Simulation summary

- TaCuGe [Pnma], (001) surface, 3.7 Å film: PBEsol work function φ 4.24 eV
- NbCrTe5 [P2_1/m, #11], (001) surface plane, d_slab = 20.1 Å: HISS work function φ 4.68 eV
- Sc2CuGe2 [C2/m], (010) surface, 6.0 Å film: HSE06 work function φ 3.89 eV
- Sr4Ca3Zn2 [C2/m], (010) surface, 4.2 Å film: r2SCAN work function φ 2.45 eV
- Sr2Ir, film with its surfaces parallel to the (110) planes, approximately 8 Å thick: HSE06 work function φ 2.79 eV
- Co3Pd [P6_3/mmc, #194], (10-10) surface plane, d_slab = 8.9 Å: HISS (remark: doubtful: the result may owe much to the strain of another method's geometry) work function φ 4.28 eV
- inverse Heusler Mn2CoGe, (110) surface plane, d_slab = 4.0 Å: PBEsol work function φ 4.33 eV
- La2Pd2Cu [Immm], (100) surface, 6.8 Å film: HISS+SOC work function φ 3.02 eV
- Ca3PdCu, film with its surfaces parallel to the (010) planes, ~8 Å thick, indexed on the ordered crystal's axes, outermost Ca replaced by Ba: WC work function φ 1.40 eV
- LaRhGa3 [I4mm, #107], (100) surface plane, d_slab = 4.3 Å: HSE06 work function φ 3.92 eV
- RuRh4 [I4/m, #87], (001) surface plane, d_slab = 7.5 Å: rVV10 work function φ 5.37 eV
- Mg2Rh3In [P4/mmm, #123], (101) surface plane, d_slab = 11.9 Å: PBEsol work function φ 3.91 eV